| Formula | Space group | System | Functional | Remark | Fault energy [mJ/m²] |
|---|---|---|---|---|---|
| Al | Fm-3m | (111) CTB, 3% tensile strain normal to the plane, including the work done against the constant normal stress | PBEsol on r2SCAN geometries | not checked against measurements | 45.4 |
| Mo | Im-3m | coherent twin boundary on (112), under 2% compressive biaxial strain in the plane | LDA on r2SCAN geometries | not checked against measurements | 531 |